Simulation summary

crystal & space group & system & theory & remark & result \\
\hline
two-atom system of uncharged He and S in free space & - & lowest-energy electronic solution found, vs. two non-interacting atoms & scalar-relativistic Hartree-Fock & not checked against measurements & interatomic potential at 1.2 Å 4.152 eV; interatomic potential at 1.3 Å 3.391 eV; interatomic potential at 1.4 Å 2.964 eV; interatomic potential at 1.5 Å 2.714 eV; interatomic potential at 1.6 Å 2.438 eV; interatomic potential at 1.8 Å 1.331 eV \\
c-Si & - & Co$_{i}$-C$_{Si}$, charge 0, spin 1/2, about C2v symmetry, nucleus: Si with 1 C at 1.99 Å, 1 Co at 2.37 Å and 3 Si at 2.44 to 2.46 Å, 2.37 Å from the atom with the most spin, mean of 2 alike & DD-PBE0 on HSE06 geometries & the isotropic part lacks core polarization & isotropic part of the ²⁹Si hyperfine tensor 3.57 MHz; b(²⁹Si) (A∥ = a + 2b) -5.31 MHz \\
monoclinic HfO$_2$ & - & F$_{i}$-S$_{O}$, charge +1, on the O site with 3 Hf at 2.04 to 2.14 Å, atom: Hf with 6 O at 2.07 to 2.23 Å, 1 F at 2.16 Å and 1 S at 2.93 Å, 2.2 Å from the defect & r²SCAN ΔSCF & such values missed their lab check, which had only other elements; the frozen core may make Hf's shifts 10 to 20% too large & E$_B$(Hf 4f) − E$_B$(Hf 4f, perfect crystal) 0.40 eV; Hf 4f BE shift due to initial-state effects, relative to the perfect lattice 0.49 eV; final-state contribution to the Hf 4f core-level shift relative to the perfect crystal -0.09 eV \\
I atom elimination from IrI(CO)2 upon gas-phase electron capture to leave the Ir(CO)2⁻ anion & - & - & ωB97M-V//ωB97X-D3(BJ) & not checked against measurements & thermodynamic energy threshold E$_{thr}$ at 0 K 0.93 eV \\
c-CeO$_2$(111) (fluorite, Fm-3m, free-standing slab, 5 cation layers) & - & double-sided H$_2$O adsorption, 3 per side per 51 Å² cell & r²SCAN on r²SCAN+rVV10 geometries & the same calculation in r2SCAN+rVV10 missed its lab check & surface energy γ (mean of both faces, relative to the crystal and free H2O at 0 K) 0.20 J m⁻²; total-energy change on adsorption per H$_2$O added to the pristine slab (negative if stabilizing) -0.683 eV \\
hydrolytic cleavage of the Si–H bond in Si(SiH$_3$)$_2$F-H (a cluster representing silicon) in liquid water & - & neat H₂O, associative path, 3 added explicit H₂O & ωB97M-V/C-PCM//B3LYP-D4 & this method missed its lab check & ΔG‡(25 °C, largest rise from reactants or any earlier minimum) 82.2 kJ mol⁻¹; log10 k (Eyring, per bond, k in s⁻¹, 25 °C, pure water) -1.6 \\
amorphous multicomponent oxide with In, Ga and Zn cations in a mole ratio of 3:1:1 & - & O vacancy holding one H (charge 0; as H on metal; the missing O was bonded to 3 In and 1 Ga; nearest metals Ga at 1.6 Å, In at 2.3 Å, In at 2.5 Å, In at 3.6 Å and Ga at 3.8 Å) & HSE & not checked against measurements; a learned potential made the glass; it may ionize in a larger cell & E(q) − [E(q+1) + E(q−1)]/2 (positive means charge state q is never stable) 1.27 eV \\
diffusion of the Al vacancy along the (112)[1-10] symmetric tilt grain boundary in θ-CuAl2 & - & - & RPBE & not checked against measurements & migration energy along [1-10] 0.99 eV; migration energy along [11-1] 0.99 eV; lowest activation energy for migration along the boundary minus that in the bulk 0.47 eV; migration barrier in the easiest direction minus the bulk's, plus the segregation energy -0.69 eV \\
amorphous multicomponent oxide with In, Ga and Zn cations in a mole ratio of 1:3:2 & - & O atom (bonded to 2 Ga and 1 Zn at 1.83 to 2.01 Å), sample 4, generated by quenching, no defect introduced & HSE06 on r²SCAN geometries & such values missed their lab check; a learned potential made the glass & ¹⁷O quadrupole coupling C_Q (eQV_zz/h) 3.75 MHz \\
sphalerite ZnSe & - & point defect Ta$_{Zn}$ & DD-RSH-CAM & - & spectral width of the emission at room temperature (e⁻ capture, initial q = +2) 0.32 eV \\
HF-induced Si–C bond scission in SiF$_3$–CH$_3$ (low-k OSG cluster model) in water & - & 3 additional explicit water molecules, 1 M etchant, associative mechanism & PBE0-D3(BJ)/SMD//B3LYP-D4 & this method missed its lab check & ΔG‡(25 °C, largest rise from reactants or any earlier minimum) 139.0 kJ mol⁻¹; log10 k (Eyring, per bond, k in s⁻¹, 25 °C, 1 M etchant) -11.6 \\
reaction Ir(MeCp)(chd)* → Ir(cyclo[C(CH2)CHCHCHCH])(chd)* + H* on Ir(111) precovered with 1.2 (MeCp) per nm² & - & 1.61 nm² cell, chd: 1,3-cyclohexadiene & rev-vdW-DF2 & - & carbon-hydrogen distance in the activated complex (bond being broken) 1.45 Å; ν$_{imag}$ of the transition state (magnitude, slab frozen) 842 cm⁻¹; total net Bader charge of the adsorbed species in the TS geometry 0.14 e; ZPE correction to the forward barrier -0.14 eV \\
CHCCHCC* → CCCHCC* + H* on the Sc/Si-terminated ScSi(010) surface (lattice constants c < a < b) & - & - & harmonic transition-state theory on RPBE//rev-vdW-DF2 & - & log10 of the rate constant of the forward reaction in s⁻¹ at 200 °C 4.2; log10 of the rate constant of the forward reaction in s⁻¹ at 300 °C 5.7; log10 of the rate constant of the forward reaction in s⁻¹ at 400 °C 6.9; common logarithm of the rate constant of the back reaction in s⁻¹ per site, at 300 °C and unit coverages 5.3 \\
addition channel of the gas-phase MoOF$_4$ + NH$_3$ reaction leading to Mo(NH$_2$)(OH)F$_4$ & - & - & PBE0-D3(BJ)//ωB97X-D3(BJ) & not checked against measurements & enthalpy change from reactants to products at 298 K 53.3 kJ mol⁻¹ \\
SiO$_2$/Si(001) (model 2) & - & Si atom (bonded to 4 Si at 2.33 to 2.44 Å; 1.3 Å from the defect's centre; 1.5 Å into the Si from the interface) at an O vacancy (charge 0; 0.9 Å into the Si from the interface) in a stack & PBEsol ΔSCF on HSE06 geometries & atoms' shifts narrowly missed their lab check; one small model of the interface; the frozen core made Si's shifts 12% too large in test molecules & Si 2p core-level shift relative to the mean binding energy inside defect-free Si -0.16 eV; Si 2p initial-state shift with respect to the average binding energy in the interior of the silicon without the defect -0.19 eV; total minus initial-state Si 2p binding energy shift, both relative to the interior average of the defect-free Si 0.03 eV \\
W (110), bare & - & HfI4 adsorbed on a full inhibitor layer of ethanol (bound by EtOH → C2H5O* + ½ H2; 6.7 per nm²), less one molecule per cell,, simulation cell cross-section 1.48 nm² & transition-state theory on r²SCAN+rVV10 & not checked against measurements; the reference layer relaxed to a lower form; with estimated vibrations & common logarithm of k$_{des}$ in s⁻¹ for the molecularly adsorbed species leaving intact at 150 °C 12.4 \\
perovskite polymorph of GdScO$_3$ & - & film orientation: (001), biaxial strain: +2%, SG: P21/m, axes: pseudocubic, a ≤ b & r²SCAN+rVV10 & not checked against measurements & unit cell parameter a 4.028 Å; lattice constant b 4.028 Å; unit cell parameter c 3.892 Å; cell volume per formula unit 63.06 Å³; average bond angle at anions shared by neighboring octahedra 141.0 degrees; largest absolute difference between a cell angle and 90° 3.0 degrees \\
HF* decomposition to F* and H* over the silicon-terminated (021) facet of C49 TiSi$_2$ (indexed with a < c < b) & - & - & RPBE//rev-vdW-DF2 & not checked against measurements & ΔE of reaction with adsorbates at infinite separation -1.22 eV \\
the reaction Ru(cyclo[C(CH2CH2)CHCHCHCH])* → Ru* + cyclo[C(CH2CH2)CHCHCHCH]* on Ru(10-11) & - & - & optB88-vdW//rev-vdW-DF2 & the same calculation in rev-vdW-DF2 missed its lab check; DFT didn't follow the whole path & forward activation barrier from the adsorbed reactant 1.49 eV \\
zinc blende InSb & - & point defect Zn$_{In}$, chemical potentials referenced to the elemental phases & rev-vdW-DF2 with HSE06 band edges & an unsure finite-size correction; not checked against measurements & defect formation energy at mid-gap 0.24 eV; q minimizing the formation energy E$_f$(q) at E$_F$ = E$_g$/2 above the VBM -1 e \\
conversion of adsorbed Mo(NH$_3$)F$_2$ to adsorbed Mo(NH$_2$)(HF)F on Mo/N-terminated β-Mo$_2$N(001) & - & - & RPBE//rev-vdW-DF2 & - & forward activation barrier from the adsorbed reactant 1.09 eV \\
Mn at the Σ7 (321) symmetric tilt boundary with a [-111] tilt axis in fcc rhodium & - & occupying Rh lattice sites, 3.7 solutes per nm² & r²SCAN + Landauer transport & this method missed its lab check on pure metals' clean boundaries; what a magnetic solute adds depends strongly on the functional; may not be converged & specific resistance of the spin-up channel 1.20 fΩ m²; spin-down resistance-area product 1.37 fΩ m² \\
aqueous equilibrium [VOF4]²⁻ + F⁻ ⇌ [VOF5]³⁻ & - & - & LC-ωPBE-D3(BJ)/SMD//B3LYP-D4 with no outer waters & the same calculation in ωB97M-V/SMD missed its lab check; the method's mean absolute error on like measurements is 8.8 log units & lg K for complex formation at 25 °C -2.8 \\
tetragonal (P42/nmc) ZrO2 with Fe on 18.8% of the cation sites and compensating vacancies on 4.69% of the O sites & - & stress-free, one quasi-random Zr26Fe6O61 cell & LDA & the same calculation in r2SCAN+rVV10 missed its lab check; the tetragonal cell is distorted, and is tetragonal only on average; an electronic state is unsure & energy referenced to the polar Pca21 structure -46.9 meV per formula unit \\
MoO$_2$I$_2$ + SiH$_2$Cl$_2$ → MoO$_2$ClI + SiH$_2$ClI (gas-phase ligand exchange) & - & - & r²SCAN-D4//ωB97X-D3(BJ) & not checked against measurements & enthalpy change from reactants to products at 298 K 16.4 kJ mol⁻¹ \\
polar orthorhombic (Pca21) HfO2 with Ce on 3.12% of the cation sites & - & stress-free, one quasi-random Hf31CeO64 cell, uniform polarization reversal with the polar and spacer layers swapping roles & LDA & the same calculation in r2SCAN+rVV10 missed its lab check; another path to the same state is lower; real films switch at far lower fields & intrinsic E$_c$ from the steepest slope of the path (forward) 21.7 MV/cm; homogeneous-switching coercive field from the path's steepest slope, backward 21.7 MV/cm \\
Pca2_1 ZrO$_2$ (001) slab in vacuum (4 cation layers) & - & bulk P ∥ c, 2 H$_2$O/face taken up in a 27 Å² cell, P+ and P− faces as cut & HSE06 on r²SCAN+rVV10 geometries & the same calculation in r2SCAN+rVV10 missed its lab check; the film left that phase as it relaxed, and what it became depends on the search; rough, as the bare film leaves this phase & total-energy change on adsorption per H$_2$O added to the pristine slab (negative if stabilizing) -1.203 eV \\
RuF5(ad) + SiH3(ad) → RuF4(ad) + SiH3F(ad) on RuSi(110) (CsCl prototype, Ru/Si termination) & - & - & optB88-vdW//rev-vdW-DF2 & this method puts whole depositions too far uphill & ΔE of reaction with adsorbates at infinite separation -1.22 eV \\
OsSi$_2$ & C2/m & crystal structure from r²SCAN, cell edges b, c, a in order of increasing length & r²SCAN & it has a gap, or nearly one, in some functional, so may be no metal & average Fermi velocity 2.59 ×10⁵ m/s \\
P63/mmc Al3Ir(11-20) with a flat, clean surface & - & primitive in-plane cell & LAK + Boltzmann transport & the same calculation in r2SCAN missed its lab check on pure metals & degree of diffuse electron scattering, 1 - p (0 when purely specular) 0.132; thickness-normalized surface resistivity contribution, Δρ·t per surface, thick film, current-direction average 6.22 μΩ cm nm; one surface's contribution to (ρ − ρ$_0$)d in a thick film with current along [1-100] 11.72 μΩ cm nm; one surface's contribution to (ρ − ρ$_0$)d in a thick film with current along [0001] 0.84 μΩ cm nm; drift-momentum loss fraction 1 − p on electron scattering, as calculated before relaxation (specular = 0) 0.296; surface-scattering contribution to the resistivity–thickness product per surface, thick-film limit, for fully diffuse scattering (p = 0) 47.23 μΩ cm nm \\
ZnInGaO4 & R3m & Y on In's site, ordered model, neutral, 1e20 defects/cm³ & HSE06 (partly with r²SCAN force constants) + T-matrix and Boltzmann transport & the same calculation in r2SCAN missed its lab check; the real, disordered material conducts heat much less well & defect contribution to the mean phonon scattering rate at 0.5 THz 0.0023 ns⁻¹; defect contribution to the mean phonon scattering rate at 1 THz 0.035 ns⁻¹; defect contribution to the mean phonon scattering rate at 1.5 THz 0.17 ns⁻¹; defect contribution to the mean phonon scattering rate at 2 THz 0.50 ns⁻¹; defect contribution to the mean phonon scattering rate at 3 THz 15 ns⁻¹; defect contribution to the mean phonon scattering rate at 4 THz 5.2 ns⁻¹ \\
MgO & Fm-3m & Ti on Mg's site & r²SCAN & - & net atomic charge of Ti from Bader analysis, defect charge state +2 2.33 e; net atomic charge of Ti from Bader analysis, defect charge state +1 1.97 e; net atomic charge of Ti from Bader analysis, defect charge state 0 1.48 e \\